Relaxed structures from a DFT study of Ti(CH3CH(CH2)O) adsorbed on Si/Ti-terminated Ti5Si3(0001)

They can include metastable forms and reference structures, such as a clean host or a free molecule. Learned potentials proposed many of the starting structures, and made any amorphous part.

A slab (C3H6OSi36Ti55, net moment 4.8 μB), relaxed in rev-vdW-DF2 with the first 48 atoms held:
101
Lattice="12.894 0 0 -6.447 11.1665 0 0 0 25" pbc="T T F"
Si 6.447 0.807 6
Si 2.525 1.458 6
Si 10.369 1.458 6
Ti 0 1.858 6
Ti 4.838 2.793 6
Ti 8.056 2.793 6
Si 0 4.529 6
Si 3.922 5.18 6
Si 8.972 5.18 6
Ti 6.447 5.58 6
Ti -1.609 6.515 6
Ti 1.609 6.515 6
Si 6.447 8.251 6
Si -2.525 8.902 6
Si 2.525 8.902 6
Ti 0 9.303 6
Ti -4.838 10.237 6
Ti 4.838 10.237 6
Ti 4.298 0 7.276
Ti 8.596 0 7.276
Ti -2.149 3.722 7.276
Ti 2.149 3.722 7.276
Ti -4.298 7.444 7.276
Ti 4.298 7.444 7.276
Ti 1.609 0.929 8.552
Ti 11.285 0.929 8.552
Ti 6.447 1.864 8.552
Si 3.922 2.264 8.552
Si 8.972 2.264 8.552
Si 0 2.915 8.552
Ti 4.838 4.651 8.552
Ti 8.056 4.651 8.552
Ti 0 5.586 8.552
Si -2.525 5.987 8.552
Si 2.525 5.987 8.552
Si 6.447 6.637 8.552
Ti -1.609 8.373 8.552
Ti 1.609 8.373 8.552
Ti 6.447 9.308 8.552
Si -3.922 9.709 8.552
Si 3.922 9.709 8.552
Si 0 10.36 8.552
Ti 4.298 0 9.829
Ti 8.596 0 9.829
Ti -2.149 3.722 9.829
Ti 2.149 3.722 9.829
Ti -4.298 7.444 9.829
Ti 4.298 7.444 9.829
Ti -0.001 1.82 11.04
Ti 4.866 10.253 11.031
Si 6.454 0.776 11.083
Si 2.553 1.45 11.142
Si 10.34 1.472 11.098
Ti 4.875 2.805 11.069
Ti 8.033 2.812 11.084
Si -0.013 4.488 11.113
Si 3.925 5.198 11.059
Si 8.998 5.201 11.084
Ti 6.459 5.553 11.082
Ti -1.582 6.535 11.083
Ti 1.603 6.516 11.128
Si 6.437 8.212 11.135
Si -2.56 8.924 11.111
Si 2.567 8.922 11.131
Ti 0.004 9.27 11.085
Ti -4.879 10.241 11.059
Ti 2.193 3.727 12.396
Ti 4.339 0.004 12.532
Ti 8.579 0.035 12.542
Ti 10.683 3.742 12.521
Ti 8.592 7.427 12.545
Ti 4.28 7.379 12.559
Ti 11.387 0.867 13.453
Ti 6.481 1.869 13.461
Si -0.034 2.981 13.498
Ti 4.823 4.667 13.477
Ti 8.06 4.652 13.47
Ti 0.001 5.609 13.486
Ti 1.58 8.345 13.482
Ti -1.59 8.372 13.474
Ti 6.464 9.416 13.512
Si 3.898 9.684 13.534
Si 3.994 2.286 13.609
Si -3.895 9.714 13.603
Ti 1.564 0.933 13.658
Si 8.977 2.272 13.703
Si -2.498 6.007 13.696
Si 6.449 6.636 13.679
Si 0.016 10.326 13.702
Si 2.501 5.949 13.833
Ti 2.076 3.489 14.914
C 12.801 0.041 15.176
H 11.766 0.43 15.426
O 1.815 1.602 15.556
H 6.277 10.15 15.552
C 0.849 0.753 16.215
H -0.523 2.346 16.718
H -5.004 11.139 16.72
C 0.072 1.574 17.232
H 12.279 0.932 17.804
H 0.762 2.059 17.939

A slab (C3H6OSi36Ti55, net moment 4.4 μB), relaxed in rev-vdW-DF2 with the first 48 atoms held:
101
Lattice="12.894 0 0 -6.447 11.1665 0 0 0 25" pbc="T T F"
Si 6.447 0.807 6
Si 2.525 1.458 6
Si 10.369 1.458 6
Ti 0 1.858 6
Ti 4.838 2.793 6
Ti 8.056 2.793 6
Si 0 4.529 6
Si 3.922 5.18 6
Si 8.972 5.18 6
Ti 6.447 5.58 6
Ti -1.609 6.515 6
Ti 1.609 6.515 6
Si 6.447 8.251 6
Si -2.525 8.902 6
Si 2.525 8.902 6
Ti 0 9.303 6
Ti -4.838 10.237 6
Ti 4.838 10.237 6
Ti 4.298 0 7.276
Ti 8.596 0 7.276
Ti -2.149 3.722 7.276
Ti 2.149 3.722 7.276
Ti -4.298 7.444 7.276
Ti 4.298 7.444 7.276
Ti 1.609 0.929 8.552
Ti 11.285 0.929 8.552
Ti 6.447 1.864 8.552
Si 3.922 2.264 8.552
Si 8.972 2.264 8.552
Si 0 2.915 8.552
Ti 4.838 4.651 8.552
Ti 8.056 4.651 8.552
Ti 0 5.586 8.552
Si -2.525 5.987 8.552
Si 2.525 5.987 8.552
Si 6.447 6.637 8.552
Ti -1.609 8.373 8.552
Ti 1.609 8.373 8.552
Ti 6.447 9.308 8.552
Si -3.922 9.709 8.552
Si 3.922 9.709 8.552
Si 0 10.36 8.552
Ti 4.298 0 9.829
Ti 8.596 0 9.829
Ti -2.149 3.722 9.829
Ti 2.149 3.722 9.829
Ti -4.298 7.444 9.829
Ti 4.298 7.444 9.829
Ti -1.581 6.532 11.03
Ti 1.576 6.532 11.043
Si 6.448 0.764 11.112
Si 2.557 1.47 11.085
Si 10.347 1.48 11.082
Ti 0.005 1.829 11.084
Ti 4.87 2.807 11.082
Ti 8.03 2.812 11.084
Si -0.002 4.497 11.098
Si 3.882 5.189 11.111
Si 9.011 5.207 11.132
Ti 6.445 5.575 11.129
Si 6.464 8.246 11.059
Si -2.565 8.914 11.135
Si 2.532 8.93 11.145
Ti -0.018 9.264 11.056
Ti -4.856 10.262 11.082
Ti 4.866 10.264 11.069
Ti 4.325 7.478 12.397
Ti 4.279 0.005 12.545
Ti 8.621 0.037 12.53
Ti -2.127 3.69 12.542
Ti 2.136 3.663 12.521
Ti 8.53 7.463 12.558
Ti 1.614 0.932 13.471
Ti 11.308 0.957 13.46
Ti 6.456 1.885 13.472
Ti 4.855 4.643 13.487
Ti 8.017 4.641 13.483
Ti -0.005 5.706 13.453
Si 2.565 5.927 13.512
Si -2.56 5.979 13.53
Ti -1.504 8.337 13.512
Ti 6.452 9.289 13.476
Si 3.975 9.761 13.606
Si 0.019 10.383 13.593
Si 3.953 2.278 13.693
Si 8.951 2.296 13.703
Si 0.01 2.916 13.703
Ti 1.591 8.333 13.665
Si -3.922 9.711 13.681
Si 6.403 6.635 13.832
Ti 4.064 7.511 14.915
C -0.008 7.324 15.18
H -0.264 6.252 15.43
H -0.932 7.851 15.548
O 2.284 8.238 15.554
C 1.12 7.685 16.216
H 1.439 6.742 16.696
H 0.32 9.609 16.779
C 0.659 8.681 17.266
H -0.174 8.261 17.849
H 1.483 8.926 17.951

A slab (C3H6OSi36Ti55, net moment 4.7 μB), relaxed in rev-vdW-DF2 with the first 48 atoms held:
101
Lattice="12.894 0 0 -6.447 11.1665 0 0 0 25" pbc="T T F"
Si 6.447 0.807 6
Si 2.525 1.458 6
Si 10.369 1.458 6
Ti 0 1.858 6
Ti 4.838 2.793 6
Ti 8.056 2.793 6
Si 0 4.529 6
Si 3.922 5.18 6
Si 8.972 5.18 6
Ti 6.447 5.58 6
Ti -1.609 6.515 6
Ti 1.609 6.515 6
Si 6.447 8.251 6
Si -2.525 8.902 6
Si 2.525 8.902 6
Ti 0 9.303 6
Ti -4.838 10.237 6
Ti 4.838 10.237 6
Ti 4.298 0 7.276
Ti 8.596 0 7.276
Ti -2.149 3.722 7.276
Ti 2.149 3.722 7.276
Ti -4.298 7.444 7.276
Ti 4.298 7.444 7.276
Ti 1.609 0.929 8.552
Ti 11.285 0.929 8.552
Ti 6.447 1.864 8.552
Si 3.922 2.264 8.552
Si 8.972 2.264 8.552
Si 0 2.915 8.552
Ti 4.838 4.651 8.552
Ti 8.056 4.651 8.552
Ti 0 5.586 8.552
Si -2.525 5.987 8.552
Si 2.525 5.987 8.552
Si 6.447 6.637 8.552
Ti -1.609 8.373 8.552
Ti 1.609 8.373 8.552
Ti 6.447 9.308 8.552
Si -3.922 9.709 8.552
Si 3.922 9.709 8.552
Si 0 10.36 8.552
Ti 4.298 0 9.829
Ti 8.596 0 9.829
Ti -2.149 3.722 9.829
Ti 2.149 3.722 9.829
Ti -4.298 7.444 9.829
Ti 4.298 7.444 9.829
Ti -4.871 10.254 11.043
Ti 4.865 10.254 11.031
Si 6.464 0.802 11.059
Si 2.532 1.485 11.145
Si 10.329 1.469 11.136
Ti -0.018 1.82 11.056
Ti 4.866 2.82 11.069
Ti 8.038 2.818 11.082
Si 0.001 4.486 11.112
Si 3.899 5.202 11.082
Si 9.004 5.192 11.085
Ti 6.452 5.551 11.084
Ti -1.577 6.529 11.082
Ti 1.583 6.535 11.083
Si 6.445 8.219 11.098
Si -2.565 8.911 11.111
Si 2.564 8.929 11.132
Ti -0.002 9.297 11.129
Ti 4.324 0.034 12.397
Ti 10.726 3.727 12.545
Ti 2.174 3.759 12.53
Ti 4.32 7.412 12.542
Ti 8.583 7.384 12.521
Ti 8.53 0.018 12.558
Ti 11.39 0.893 13.513
Ti 6.452 1.844 13.477
Ti 4.861 4.678 13.46
Ti 8.06 4.654 13.471
Ti 0.009 5.607 13.472
Ti -1.591 8.365 13.486
Ti 1.57 8.363 13.483
Ti 6.442 9.428 13.453
Si -3.882 9.648 13.512
Si 3.887 9.701 13.53
Si 3.975 2.317 13.606
Si 0.019 2.939 13.593
Ti 1.591 0.888 13.665
Si 8.972 2.266 13.68
Si -2.494 6 13.693
Si 2.504 6.018 13.702
Si 6.457 6.638 13.703
Si -0.043 10.357 13.832
Ti 4.065 0.066 14.915
C 6.439 11.047 15.18
H 6.185 9.974 15.429
H 11.961 0.405 15.548
O 2.286 0.793 15.554
C 1.12 0.244 16.217
H -5.01 10.469 16.701
H 0.323 2.171 16.77
C 0.659 1.245 17.262
H -0.175 0.83 17.846
H 1.483 1.492 17.946

A slab (C3H6OSi36Ti55, net moment 4.8 μB), relaxed in rev-vdW-DF2 with the first 48 atoms held:
101
Lattice="12.894 0 0 -6.447 11.1665 0 0 0 25" pbc="T T F"
Si 6.447 0.807 6
Si 2.525 1.458 6
Si 10.369 1.458 6
Ti 0 1.858 6
Ti 4.838 2.793 6
Ti 8.056 2.793 6
Si 0 4.529 6
Si 3.922 5.18 6
Si 8.972 5.18 6
Ti 6.447 5.58 6
Ti -1.609 6.515 6
Ti 1.609 6.515 6
Si 6.447 8.251 6
Si -2.525 8.902 6
Si 2.525 8.902 6
Ti 0 9.303 6
Ti -4.838 10.237 6
Ti 4.838 10.237 6
Ti 4.298 0 7.276
Ti 8.596 0 7.276
Ti -2.149 3.722 7.276
Ti 2.149 3.722 7.276
Ti -4.298 7.444 7.276
Ti 4.298 7.444 7.276
Ti 1.609 0.929 8.552
Ti 11.285 0.929 8.552
Ti 6.447 1.864 8.552
Si 3.922 2.264 8.552
Si 8.972 2.264 8.552
Si 0 2.915 8.552
Ti 4.838 4.651 8.552
Ti 8.056 4.651 8.552
Ti 0 5.586 8.552
Si -2.525 5.987 8.552
Si 2.525 5.987 8.552
Si 6.447 6.637 8.552
Ti -1.609 8.373 8.552
Ti 1.609 8.373 8.552
Ti 6.447 9.308 8.552
Si -3.922 9.709 8.552
Si 3.922 9.709 8.552
Si 0 10.36 8.552
Ti 4.298 0 9.829
Ti 8.596 0 9.829
Ti -2.149 3.722 9.829
Ti 2.149 3.722 9.829
Ti -4.298 7.444 9.829
Ti 4.298 7.444 9.829
Ti -0.001 1.826 11.031
Ti -4.871 10.257 11.04
Si 6.452 0.773 11.084
Si 2.551 1.475 11.098
Si 10.339 1.486 11.135
Ti 4.865 2.804 11.085
Ti 8.025 2.797 11.082
Si -0.004 4.482 11.131
Si 3.891 5.189 11.084
Si 8.985 5.168 11.059
Ti 6.438 5.542 11.069
Ti -1.605 6.521 11.129
Ti 1.579 6.528 11.083
Si 6.427 8.231 11.142
Si -2.554 8.934 11.113
Si 2.561 8.922 11.111
Ti 0.003 9.268 11.083
Ti 4.861 10.272 11.06
Ti 8.578 7.404 12.396
Ti 4.344 0.045 12.521
Ti 8.583 0.012 12.545
Ti 2.188 3.717 12.542
Ti 4.281 7.408 12.532
Ti 10.698 3.772 12.558
Ti 1.502 0.871 13.455
Ti 11.368 0.861 13.511
Ti 6.447 1.86 13.47
Si -0.009 2.949 13.534
Ti 4.825 4.619 13.462
Ti 8.076 4.657 13.478
Ti -0.011 5.626 13.482
Ti -1.593 8.363 13.488
Ti 1.596 8.356 13.472
Si -3.849 9.706 13.5
Si 6.43 6.565 13.608
Si 3.912 9.683 13.604
Si 3.927 2.256 13.707
Si 8.97 2.264 13.678
Si 2.488 5.989 13.699
Ti 6.472 9.346 13.657
Si 0.004 10.327 13.694
Si -2.545 6.027 13.834
Ti 8.428 7.627 14.916
C 0.073 0.06 15.176
H 0.932 0.755 15.429
H 12.093 0.661 15.55
O 6.923 8.795 15.556
C 6.652 10.053 16.214
H 5.67 9.924 16.7
H -4.188 10.452 16.76
C -5.165 10.319 17.254
H 1.054 0.068 17.82
H -5.102 9.48 17.963
